DFT results

A P atom occupying a Si lattice site complexed with interstitial C in 4H-SiC (4H polytype, charge 0, spin 1/2, on the hexagonal site of Si, about Cs symmetry, nucleus: Si with 4 C at 1.83 to 1.89 Å, 3.62 Å from the atom with the most spin, mean of 2 alike) was studied in HSE, where its local spin population from Voronoi analysis equals 0.004 electrons, its atomic s spin population ρs (PAW sphere) equals 0.001 electrons and its p-orbital spin population in the atom's PAW sphere equals 0.002 electrons.
Within r2SCAN on HSE06 geometries, a substitutional Sn dopant complexed with a substitutional Zn dopant in Si-I (charge -1, spin 1/2, about C3v symmetry, nucleus: Sn with 3 Si at 2.53 to 2.54 Å and 1 Zn at 2.66 Å, part of the defect and with the most spin) is found to have a local spin population from Voronoi analysis of 0.283 electrons.
A S atom occupying an O lattice site in m-HfO2 (charge -1, spin 1/2, on the O site with 3 Hf at a mean 2.08 Å, about C1 symmetry, nucleus: Hf with 7 O at 2.05 to 2.24 Å, 3.31 Å from the atom with the most spin) was studied in r2SCAN on HSE06 geometries, where its local spin population from Voronoi analysis equals 0.039 electrons.
Within HSE, F on O's site next to Mg on Si's site in α-quartz SiO2 (space group P3221) (charge 0, spin 1/2, about C1 symmetry, nucleus: F with 1 Si at 1.63 Å and 1 Mg at 1.95 Å, part of the defect, 2.98 Å from the atom with the most spin) (remark: HSE06, which gave the structure, may spread the hole too far) is found to have a local spin population from Voronoi analysis of 0.000 electrons.
A Ta interstitial defect in β-Si3N4 (charge +1, spin 1, about S6 symmetry, nucleus: Si with 4 N at 1.72 to 1.76 Å, 3.48 Å from the atom with the most spin, mean of 6 alike) was studied in HSE, where its local spin population from Voronoi analysis equals 0.005 electrons, its atomic s spin population ρs (PAW sphere) equals 0.001 electrons and its p-orbital spin population in the atom's PAW sphere equals 0.001 electrons.